With PET-MAD-S 1.6+D3(BJ) (machine-learned potential), we obtain for a sheet of Bi2 Po2 S1 (2L, parallel, top-layer Po over bottom-layer S) an interlayer binding energy E<sub>b</sub> of the two sheets of 0.352 J m-2.
With r²SCAN+D3(BJ), we obtain for a sheet of H1 I1 Se1 Zr1 (two monolayers stacked with a 180° twist, selenium above hydrogen) an interlayer binding energy E<sub>b</sub> of the two sheets of 0.316 J m-2.